According to PET-OMat-S (machine-learned potential), tetragonal CuZn₂AlSe₄ (I4̄2m) has a bulk modulus of 60 GPa.
At the PET-OMat-S (machine-learned potential) level, tetragonal K₆S₂Se (I4/mmm) shows a bulk modulus of 17 GPa.